MgScPt<sub>6</sub> (space group No. 123)
functional: HSEsol
calculated band gap: 0.0 eV

Nb2Mo3 (space group R-3m), (10-11) surface, 11.2 Å film
functional: HSE06
remark: doubtful: it includes the strain energy of another functional's geometry
surface energy: 3.3 J/m2